DFT results

Ir
functional: revPBE
DOS near E_F (about ±0.4 eV): 0.868 states/eV per atom